Relaxed structures from a DFT study of Be on Ga's site at the Ga core of the perfect 60° dislocation in GaAs (F-43m)

They can include metastable forms and reference structures, such as a clean host or a free molecule. Learned potentials proposed many of the starting structures, and made any amorphous part.

The defect in the dipole's cell (As288BeGa287, charge -1), relaxed in r2SCAN:
576
Lattice="18.9511 -19.7375 -0.8986 22.6495 19.7375 0.508 0 0 16.0337" pbc="T T T"
As 24.822 -0.436 -0.23
As 23.014 -3.716 0.01
Ga 18.346 -2.897 -0.012
Ga 25.316 -2.876 0.013
Ga 23.176 -6.184 0.133
As 16.106 -3.761 0.085
As 20.646 -16.851 0.207
Ga 23.024 -16.005 0.201
As 23.18 -13.539 0.221
As 25.586 -10.272 0.216
Ga 20.952 -9.471 0.166
As 20.873 -7.003 0.153
As 27.951 -6.924 0.204
Ga 16.282 -6.204 0.214
As 30.332 -3.437 0.188
Ga 16.128 -16.028 0.268
As 16.282 -13.576 0.325
Ga 25.545 -12.76 0.25
Ga 18.589 -12.73 0.257
As 18.633 -10.279 0.257
Ga 27.933 -9.445 0.265
Ga 30.291 -5.996 0.272
Ga 14.09 -9.482 0.376
As 14.021 -7.06 0.389
Ga 11.649 -3.02 0.417
As 11.14 -0.645 0.388
As 11.799 -10.287 0.509
Ga 32.871 -2.739 0.495
Ga 9.479 -6.37 0.622
As 7.164 -7.048 0.727
As 9.474 -3.988 0.746
As 40.428 -0.431 0.664
As 33.502 -0.318 0.739
Ga 35.914 0.449 0.694
As 36.464 2.871 0.839
Ga 5.172 -2.852 0.877
Ga 1.201 0.452 1.047
Ga 32.14 3.972 1.009
Ga 34.45 7.045 0.96
As 5.71 -0.436 1.074
Ga 8.138 0.331 1.07
As 8.822 2.745 1.139
As 29.903 3.113 1.147
As 32.135 6.361 1.061
As 11.313 6.001 1.25
Ga 27.562 7.077 1.241
Ga 29.818 10.282 1.165
Ga 11.357 3.449 1.265
Ga 13.648 6.921 1.326
As 13.653 9.444 1.275
As 27.524 9.498 1.258
Ga 15.997 10.271 1.349
Ga 25.332 13.592 1.341
Ga 25.444 3.743 1.412
As 18.404 6.151 1.407
As 25.313 6.189 1.353
Ga 20.709 6.982 1.403
As 20.668 9.445 1.377
Ga 22.973 10.283 1.352
As 23.027 12.74 1.381
As 16.061 12.761 1.354
Ga 18.421 13.559 1.397
As 25.503 16.044 1.421
As 14.448 -0.548 1.545
As 16.253 2.829 1.461
As 23.21 2.859 1.503
Ga 18.554 3.684 1.49
As 18.62 16.024 1.459
Ga 20.996 16.87 1.467
As 21.364 -0.445 1.748
Ga 16.679 0.378 1.664
Ga 23.618 0.418 1.731
As 28.274 -0.357 1.773
As 19.522 -3.725 2.023
Ga 21.797 -2.889 1.984
As 26.602 -3.66 2.063
Ga 14.94 -2.936 2.071
Ga 28.944 -2.773 2.121
Ga 30.268 0.905 2.069
Ga 19.541 -16.013 2.222
Ga 22.044 -12.726 2.237
As 22.087 -10.264 2.214
Ga 24.418 -9.46 2.221
As 17.427 -7.017 2.226
As 24.386 -6.981 2.159
Ga 19.709 -6.183 2.15
Ga 26.71 -6.143 2.185
As 17.203 -16.879 2.259
As 19.712 -13.558 2.26
Ga 15.189 -12.727 2.344
As 29.109 -10.319 2.29
Ga 17.498 -9.464 2.267
As 31.472 -6.888 2.307
As 15.208 -10.294 2.374
Ga 12.88 -6.268 2.411
As 12.755 -3.854 2.4
Ga 10.65 -9.521 2.537
Ga 33.848 -6.122 2.454
As 34.012 -3.636 2.506
As 10.62 -7.123 2.598
Ga 36.449 -2.859 2.57
As 36.97 -0.429 2.687
Ga 39.355 0.427 2.678
Ga 6.076 -6.205 2.755
Ga 8.464 -3.095 2.793
Ga 32.571 0.732 2.788
As 6.16 -3.774 2.856
Ga 35.466 3.792 2.863
As 35.544 6.214 2.944
As 2.271 -0.409 3.046
As 33.173 3.087 2.982
As 9.052 -0.728 3.097
Ga 4.651 0.446 3.075
As 5.202 2.874 3.103
Ga 7.652 3.624 3.137
Ga 30.999 7.118 3.089
As 30.971 9.519 3.146
Ga 28.761 3.907 3.169
As 7.756 6.114 3.16
As 28.719 6.314 3.227
Ga 10.134 6.889 3.233
As 12.668 2.702 3.308
As 24.113 9.458 3.348
Ga 12.478 10.316 3.257
Ga 26.395 10.308 3.279
As 26.427 12.744 3.329
Ga 13.149 0.23 3.428
As 26.597 2.915 3.423
Ga 14.988 3.632 3.422
As 14.877 6.12 3.354
As 21.882 6.16 3.412
Ga 17.204 6.965 3.398
Ga 24.16 7.008 3.361
As 17.176 9.444 3.362
Ga 19.506 10.265 3.381
As 19.57 12.731 3.399
Ga 21.9 13.568 3.395
Ga 24.433 16.896 3.44
As 19.765 2.856 3.52
Ga 22.038 3.703 3.492
As 22.097 16.026 3.461
As 17.901 -0.452 3.719
Ga 20.16 0.406 3.712
Ga 27.042 0.497 3.725
As 24.823 -0.435 3.779
As 23.015 -3.713 4.021
Ga 18.343 -2.888 4.007
Ga 25.319 -2.875 4.023
As 16.105 -3.759 4.095
As 20.646 -16.854 4.219
Ga 23.027 -16.017 4.216
As 23.188 -13.553 4.245
As 25.602 -10.275 4.24
Ga 20.935 -9.457 4.231
As 20.875 -6.995 4.172
As 27.954 -6.923 4.215
Ga 16.278 -6.201 4.233
Ga 23.182 -6.18 4.15
As 30.334 -3.436 4.198
Ga 16.128 -16.03 4.278
As 16.28 -13.578 4.336
Ga 25.552 -12.765 4.26
Ga 18.587 -12.737 4.275
As 18.628 -10.283 4.276
Ga 27.946 -9.444 4.279
Ga 30.294 -5.995 4.281
Ga 14.08 -9.481 4.395
As 14.019 -7.059 4.399
Ga 11.65 -3.02 4.426
As 11.14 -0.645 4.397
As 11.792 -10.287 4.521
Ga 32.872 -2.738 4.503
Ga 9.48 -6.371 4.631
As 7.165 -7.048 4.735
As 40.427 -0.433 4.673
As 33.502 -0.317 4.748
Ga 35.914 0.449 4.703
As 9.474 -3.988 4.754
As 36.464 2.87 4.848
Ga 5.171 -2.85 4.886
Ga 32.139 3.972 5.018
Ga 34.449 7.045 4.97
As 5.709 -0.433 5.082
Ga 8.138 0.332 5.078
Ga 1.201 0.449 5.057
As 8.821 2.745 5.147
As 32.134 6.361 5.07
As 29.903 3.113 5.156
Ga 27.562 7.078 5.249
Ga 29.82 10.282 5.174
Ga 11.357 3.449 5.274
As 11.312 6.001 5.259
Ga 13.647 6.921 5.335
As 13.651 9.444 5.284
As 27.525 9.498 5.267
Ga 25.332 13.593 5.35
Ga 25.444 3.743 5.421
As 18.404 6.151 5.415
As 25.314 6.189 5.361
Ga 20.709 6.983 5.412
As 20.668 9.445 5.385
Ga 15.996 10.271 5.357
Ga 22.973 10.284 5.36
As 23.027 12.741 5.389
As 16.06 12.76 5.363
Ga 18.421 13.559 5.406
As 25.503 16.045 5.429
As 16.253 2.83 5.471
As 23.21 2.859 5.512
Ga 18.554 3.684 5.499
As 18.62 16.023 5.468
Ga 20.996 16.869 5.475
As 14.449 -0.548 5.555
Ga 16.679 0.379 5.677
Ga 23.618 0.418 5.74
As 21.364 -0.445 5.758
As 28.274 -0.357 5.782
As 19.523 -3.725 6.035
Ga 21.797 -2.888 5.998
As 26.602 -3.66 6.073
Ga 14.94 -2.935 6.084
Ga 28.944 -2.774 6.13
Ga 30.268 0.905 6.079
Ga 19.541 -16.013 6.233
Ga 24.418 -9.46 6.238
As 17.427 -7.016 6.239
As 24.386 -6.981 6.173
Ga 19.709 -6.182 6.178
Ga 26.71 -6.143 6.196
As 17.203 -16.879 6.269
As 19.712 -13.558 6.275
Ga 22.044 -12.726 6.254
As 22.087 -10.263 6.253
As 29.109 -10.319 6.307
Ga 17.498 -9.464 6.294
As 31.472 -6.888 6.317
Ga 15.189 -12.727 6.357
As 15.208 -10.293 6.386
Ga 12.88 -6.267 6.423
As 12.754 -3.854 6.41
Ga 33.848 -6.122 6.463
As 34.012 -3.636 6.515
Ga 10.65 -9.521 6.551
As 10.62 -7.123 6.608
Ga 36.449 -2.859 6.579
As 36.97 -0.429 6.696
Ga 39.355 0.427 6.687
Ga 6.076 -6.205 6.763
Ga 8.464 -3.095 6.801
Ga 32.571 0.732 6.796
As 6.16 -3.773 6.864
Ga 35.466 3.792 6.873
As 33.173 3.088 6.991
As 35.544 6.214 6.953
As 9.052 -0.728 7.105
As 2.272 -0.41 7.056
Ga 4.651 0.446 7.087
As 5.202 2.874 7.12
Ga 7.652 3.624 7.147
Ga 30.999 7.118 7.098
Ga 28.76 3.907 7.178
As 7.756 6.114 7.173
As 28.719 6.314 7.236
Ga 10.134 6.889 7.243
As 30.971 9.519 7.156
As 12.668 2.702 7.316
Ga 12.478 10.316 7.269
Ga 26.395 10.308 7.287
As 26.426 12.744 7.337
Ga 13.149 0.23 7.437
As 26.597 2.915 7.431
Ga 14.988 3.633 7.431
As 14.877 6.121 7.363
As 21.881 6.16 7.42
Ga 17.204 6.966 7.406
Ga 24.16 7.008 7.37
As 17.176 9.444 7.37
As 24.113 9.458 7.356
Ga 19.506 10.265 7.389
As 19.57 12.731 7.407
Ga 21.9 13.568 7.404
Ga 24.433 16.896 7.449
As 19.765 2.855 7.529
Ga 22.037 3.702 7.501
As 22.097 16.026 7.47
As 17.902 -0.457 7.729
Ga 20.159 0.405 7.722
Ga 27.041 0.497 7.734
As 24.822 -0.436 7.788
As 23.014 -3.715 8.032
Ga 18.346 -2.896 8.025
Ga 25.316 -2.876 8.033
As 16.106 -3.761 8.105
As 20.646 -16.851 8.231
Ga 23.024 -16.005 8.23
As 20.873 -7.003 8.192
As 27.951 -6.924 8.226
Ga 23.176 -6.184 8.167
As 30.332 -3.437 8.207
Ga 16.128 -16.027 8.288
As 16.282 -13.576 8.347
As 23.18 -13.539 8.269
Ga 25.545 -12.76 8.27
Ga 18.589 -12.73 8.292
As 18.633 -10.279 8.294
As 25.586 -10.272 8.264
Ga 20.953 -9.47 8.296
Ga 27.933 -9.445 8.293
Ga 16.283 -6.203 8.251
Ga 30.291 -5.996 8.29
Ga 14.09 -9.482 8.413
As 14.021 -7.059 8.41
Ga 11.649 -3.019 8.435
As 11.14 -0.644 8.406
As 11.799 -10.287 8.532
Ga 32.871 -2.738 8.512
Ga 9.479 -6.37 8.639
As 7.164 -7.048 8.743
As 40.428 -0.432 8.682
Ga 35.913 0.449 8.712
As 9.473 -3.988 8.763
As 33.5 -0.317 8.757
Ga 5.172 -2.852 8.894
As 36.464 2.871 8.857
Ga 32.14 3.972 9.027
Ga 34.45 7.046 8.98
As 5.711 -0.437 9.091
Ga 8.139 0.331 9.087
Ga 1.201 0.452 9.066
As 32.135 6.361 9.079
As 8.822 2.745 9.156
As 29.903 3.113 9.164
Ga 29.818 10.282 9.182
Ga 11.357 3.449 9.282
As 11.313 6.001 9.268
Ga 13.648 6.921 9.343
Ga 27.562 7.077 9.258
As 13.653 9.444 9.293
As 27.524 9.497 9.275
Ga 25.443 3.742 9.43
As 18.404 6.152 9.424
As 25.313 6.189 9.37
Ga 20.709 6.983 9.42
As 20.668 9.445 9.393
Ga 15.997 10.271 9.366
Ga 22.973 10.283 9.368
As 23.027 12.74 9.398
As 16.061 12.761 9.372
Ga 18.421 13.559 9.415
Ga 25.332 13.592 9.358
As 25.504 16.044 9.438
As 16.252 2.831 9.478
As 23.209 2.858 9.52
Ga 18.553 3.684 9.507
As 18.62 16.024 9.476
Ga 20.996 16.87 9.484
As 14.448 -0.548 9.563
Ga 16.679 0.38 9.684
Ga 23.616 0.416 9.749
As 21.362 -0.448 9.766
As 28.273 -0.358 9.791
As 19.526 -3.745 10.049
Ga 21.792 -2.893 10.008
As 26.599 -3.663 10.081
Ga 14.94 -2.935 10.092
Ga 28.941 -2.775 10.139
Ga 30.267 0.905 10.087
Ga 19.542 -16.001 10.242
As 17.435 -7.024 10.248
As 24.379 -6.987 10.187
Ga 19.731 -6.21 10.227
Ga 26.699 -6.147 10.205
As 17.205 -16.876 10.278
As 19.717 -13.549 10.289
Ga 22.036 -12.666 10.27
As 29.111 -10.319 10.313
Ga 17.531 -9.476 10.342
Ga 24.357 -9.471 10.253
As 31.472 -6.888 10.325
Ga 15.19 -12.723 10.369
As 15.227 -10.291 10.4
As 22.017 -10.212 10.376
Ga 12.879 -6.268 10.432
As 12.754 -3.854 10.418
Ga 33.848 -6.122 10.471
As 34.012 -3.636 10.523
Ga 10.647 -9.522 10.557
As 10.619 -7.123 10.616
Ga 36.449 -2.859 10.587
As 36.972 -0.428 10.704
Ga 39.356 0.431 10.696
Ga 6.076 -6.206 10.772
Ga 8.463 -3.095 10.81
Ga 32.57 0.732 10.806
As 6.16 -3.774 10.873
Ga 35.467 3.793 10.882
As 33.174 3.087 10.999
As 35.546 6.214 10.962
As 9.051 -0.728 11.114
As 2.272 -0.41 11.064
Ga 4.652 0.445 11.093
As 5.204 2.871 11.126
Ga 30.998 7.117 11.106
Ga 7.652 3.626 11.155
Ga 28.759 3.905 11.186
As 7.755 6.115 11.18
As 28.718 6.313 11.244
As 30.969 9.518 11.164
As 12.668 2.703 11.325
Ga 10.132 6.889 11.251
Ga 12.478 10.316 11.276
Ga 26.394 10.308 11.296
As 26.426 12.744 11.345
Ga 13.149 0.231 11.445
As 26.596 2.912 11.439
Ga 14.988 3.633 11.439
As 14.877 6.121 11.371
As 21.881 6.16 11.429
Ga 17.204 6.966 11.414
Ga 24.16 7.008 11.378
As 17.177 9.444 11.379
As 24.113 9.458 11.365
Ga 19.506 10.265 11.397
As 19.57 12.731 11.416
Ga 21.9 13.568 11.412
As 19.765 2.855 11.537
Ga 22.037 3.702 11.509
As 22.097 16.026 11.478
Ga 24.433 16.896 11.458
As 17.9 -0.454 11.735
Ga 20.158 0.406 11.729
Ga 27.037 0.492 11.742
As 24.819 -0.443 11.796
As 23.006 -3.733 12.037
Ga 18.346 -2.891 12.023
Ga 25.307 -2.886 12.04
As 16.107 -3.761 12.112
As 20.647 -16.852 12.236
Ga 23.026 -16.006 12.232
Be 20.928 -9.453 12.246
As 20.876 -7.154 12.189
As 27.951 -6.924 12.232
Ga 16.284 -6.205 12.249
Ga 23.125 -6.21 12.166
As 30.333 -3.437 12.215
Ga 16.135 -16.016 12.295
As 23.181 -13.545 12.262
Ga 25.542 -12.758 12.277
Ga 18.598 -12.671 12.292
As 25.59 -10.27 12.257
As 18.781 -10.232 12.292
Ga 27.933 -9.446 12.296
Ga 30.289 -5.996 12.298
As 16.299 -13.564 12.353
Ga 14.083 -9.484 12.412
As 14.021 -7.06 12.416
Ga 11.649 -3.02 12.443
As 11.14 -0.644 12.413
As 11.794 -10.287 12.538
Ga 32.872 -2.737 12.52
Ga 9.479 -6.371 12.648
As 40.428 -0.432 12.69
Ga 35.918 0.453 12.72
As 7.164 -7.048 12.752
As 9.473 -3.988 12.771
As 33.505 -0.317 12.765
Ga 5.172 -2.852 12.903
As 36.47 2.875 12.864
Ga 32.139 3.972 13.035
Ga 34.449 7.045 12.987
As 5.71 -0.436 13.099
Ga 8.138 0.332 13.095
Ga 1.201 0.453 13.074
As 32.133 6.36 13.087
As 8.822 2.745 13.165
As 29.902 3.111 13.172
Ga 29.817 10.282 13.19
Ga 11.356 3.449 13.29
As 11.312 6.001 13.276
Ga 27.562 7.077 13.266
As 13.653 9.444 13.301
As 27.524 9.497 13.283
Ga 25.443 3.742 13.437
As 18.404 6.152 13.432
As 25.313 6.189 13.378
Ga 13.647 6.921 13.352
Ga 20.709 6.983 13.428
As 20.668 9.445 13.402
Ga 15.997 10.271 13.374
Ga 22.973 10.283 13.377
As 23.027 12.74 13.406
As 16.061 12.761 13.38
Ga 18.421 13.559 13.423
Ga 25.332 13.592 13.366
As 25.503 16.044 13.446
As 16.252 2.831 13.487
As 23.209 2.858 13.528
Ga 18.553 3.684 13.516
As 18.62 16.024 13.484
Ga 20.996 16.87 13.492
As 14.448 -0.548 13.571
Ga 16.679 0.38 13.691
As 21.362 -0.447 13.774
As 28.273 -0.359 13.798
Ga 23.617 0.416 13.756
As 19.525 -3.743 14.042
Ga 21.792 -2.892 14.006
As 22.016 -10.214 14.125
Ga 19.73 -6.211 14.136
As 26.599 -3.664 14.087
Ga 14.94 -2.936 14.096
Ga 28.94 -2.775 14.145
Ga 30.268 0.903 14.095
Ga 19.541 -16.001 14.246
Ga 24.356 -9.472 14.239
As 24.378 -6.988 14.178
Ga 26.698 -6.148 14.21
As 17.205 -16.876 14.284
As 19.717 -13.55 14.28
Ga 22.036 -12.666 14.255
As 29.111 -10.319 14.318
Ga 17.531 -9.476 14.252
As 17.436 -7.024 14.251
As 31.472 -6.888 14.333
Ga 15.191 -12.723 14.366
As 15.228 -10.291 14.393
Ga 12.879 -6.268 14.436
As 12.754 -3.854 14.426
Ga 33.848 -6.122 14.479
As 34.012 -3.636 14.531
Ga 10.647 -9.521 14.564
As 10.619 -7.123 14.624
Ga 36.449 -2.859 14.595
As 36.971 -0.428 14.712
Ga 39.355 0.43 14.703
Ga 6.076 -6.206 14.78
Ga 8.464 -3.095 14.818
Ga 32.572 0.732 14.812
As 6.16 -3.774 14.881
Ga 35.467 3.793 14.888
As 33.174 3.087 15.007
As 35.546 6.214 14.969
As 9.051 -0.728 15.122
As 2.272 -0.41 15.071
Ga 4.652 0.445 15.102
As 5.204 2.871 15.131
Ga 30.998 7.117 15.114
Ga 7.652 3.626 15.163
Ga 28.76 3.906 15.194
As 7.755 6.115 15.186
As 30.969 9.519 15.172
As 12.668 2.703 15.333
As 28.718 6.313 15.252
Ga 10.132 6.889 15.259
Ga 12.478 10.316 15.284
Ga 26.394 10.308 15.304
As 26.597 2.914 15.448
Ga 14.988 3.633 15.448
As 14.877 6.121 15.379
As 21.881 6.16 15.437
Ga 17.204 6.966 15.423
Ga 24.16 7.008 15.386
As 17.177 9.444 15.387
As 24.113 9.458 15.373
Ga 19.506 10.265 15.406
As 19.57 12.731 15.424
As 26.426 12.744 15.354
Ga 21.9 13.568 15.42
Ga 13.149 0.231 15.453
As 19.765 2.855 15.545
Ga 22.037 3.702 15.517
As 22.097 16.026 15.486
Ga 24.433 16.896 15.466
As 17.902 -0.457 15.741
Ga 20.159 0.405 15.736
Ga 27.041 0.497 15.75
